| Compound | Symmetry | System | Theory | Remark | Result |
|---|---|---|---|---|---|
| In3Te | #62 | (001) face, 9.7 Å thick film | PET-OMAD-S (machine-learned potential) | - | surface energy 0.3 J m⁻² |
| PdAuBi6 | #148 | Au_Pd (q = 0), 32-atom supercell, referenced to the pure elements | HSE06 | doubtful: it includes the strain energy of another functional's geometry | formation energy 0.9 eV |
| La2Ir2Pt2P3 | #119 | (100) face, 4.1 Å thick film | PBEsol | - | electronic density of states near the Fermi level (within about 0.2 eV) 0.606 states/eV per atom |
| Ni2Au3CuSn6 | P-31m | (11-20) surface, 7.2 Å film | HSE06 | - | electronic density of states near the Fermi level (within about 0.2 eV) 0.416 states/eV per atom |
| Y5Co2Si | #69 | La_Y (5-fold site), 1-in-20 replacement | PET-MAD-S 1.6 (machine-learned potential) | - | substitution energy 0.2 eV |
| Ca2Zr3O8 | #12 | (100) face, 15.7 Å thick film | SevenNet-l3i5 (machine-learned potential) | - | surface energy 0.6 J m⁻² |
| SnPtSSe3 | #156 | - | rev-vdW-DF2 | - | electronic density of states near the Fermi level (within about 0.4 eV) 0.156 states/eV per atom |
| pyrite-type IrO2 | - | F_O, 1-in-16 replacement | r2SCAN+D3(BJ)-ATM | - | electronic density of states near the Fermi level (within about 0.4 eV) 0.591 states/eV per atom |
| V3Cr | #123 | - | SG4 | - | electronic density of states near the Fermi level (within about 0.2 eV) 1.462 states/eV per atom; mean Fermi speed 3.570 10⁵ m/s |
| Pt8In | #139 | (100) face, 16.8 Å thick film | HSE06 | - | computed E_gap 0.0 eV |
| Zr3NbPd2 | - | slab cut parallel to the (110) plane, ~10 Å slab cut parallel to {110} of the cubic parent structure, with Pt occupying the outermost Pd sites | r²SCAN | - | work function φ 3.9 eV |
| RuRh2Al3 | #123 | - | HSE06 | - | electronic density of states near the Fermi level (within about 0.4 eV) 0.195 states/eV per atom |
| Sr2FeTaO6 | - | slab cut parallel to the (010) plane, approximately 11 Å thick, with Se on the outermost O sites | HISS | doubtful: the result may owe much to the strain of another method's geometry | net spin moment 0.4 μ_B/atom |
| Pd2TeSeO6 | #8 | - | HSE06 | - | computed E_gap 2.6 eV |
| Zr3VTe8 | R-3m | - | SevenNet-l3i5 (machine-learned potential) | doubtful: it includes the strain energy of another functional's geometry | heat of formation -0.7 eV atom⁻¹ |
| Sc2Ir3Zn | #164 | - | optB86b-vdW | - | electronic density of states near the Fermi level (within about 0.2 eV) 0.325 states/eV per atom |
| CuNi3Sn2Sb | #8 | - | PBEsol | - | incompressibility 119 GPa |
| ScNi6Ge4 | #187 | Si_Ge (9-fold site), 1-in-12 replacement | MACE-MPA-0 (machine-learned potential) | - | substitution energy -0.9 eV |
| In5Ga3P4As4 | #156 | Sn_In (site 3 of 5), 1-in-15 replacement | r²SCAN | doubtful | substitution energy 1.2 eV |
| La4Pt3Au | #25 | Au_i (q = 0), 32-site supercell | OFR2 | - | electronic density of states near the Fermi level (within about 0.4 eV) 0.729 states/eV per atom |
| PtPd3Bi8 | #148 | (0001) face, 11.7 Å thick film | r²SCAN | - | work function φ 3.9 eV |
| Ta2V3Ni | #166 | Ta_V (q = 0), 24-site supercell | LDA | - | electronic density of states near the Fermi level (within about 0.4 eV) 1.120 states/eV per atom |
| TiFe2Al | #225 | - | PBEsol+DMFT | - | computed E_gap 0.0 eV |
| VNiGa2 | #123 | (110) face, 7.7 Å thick film | LDA | - | electronic density of states near the Fermi level (within about 0.2 eV) 0.734 states/eV per atom |
| ScSb5Se6Te3 | Cm | - | rVV10 | - | heat of formation -0.4 eV atom⁻¹ |
| CuBiO3 | #62 | (100) face, 9.9 Å thick film | HISS | doubtful: it includes the strain energy of another functional's geometry | surface energy 0.5 J m⁻² |
| Cu2HfSe3 | #11 | V_Se (q = 0) (next to 3 Cu and 1 Hf), 24-site supercell | r2SCAN+D3(BJ) | - | average outward breathing displacement of the defect's nearest neighbours -0.144 Å; maximum host-atom displacement Δr_max 0.290 Å |
| Pt7Ag5 | #8 | Zn_Pt (site 5 of 7), 1-in-21 replacement | HSE06 | - | electronic density of states near the Fermi level (within about 0.4 eV) 0.568 states/eV per atom |
| AlGa3P2As2 | I4/mmm | - | LDA | doubtful: it includes the strain energy of another functional's geometry | mixing enthalpy with respect to P4/mmm Al2PAs and P4/mmm Ga2PAs 9.099 meV/atom |
| In5Se8 | #119 | - | r²SCAN | doubtful: the cells may differ in a second way, such as a distortion that only some of them made, so their differences needn't come from the stated change | unit cell dimension a 7.766 Å; lattice constant c 11.81 Å |
| MnAl12 | #204 | Ru_Mn, 1-in-4 replacement | r2SCAN-L | - | substitution energy -1.0 eV |
| Al2PSb | I-42d | - | PBEsol | - | average volume per atom 24 Å³ per atom |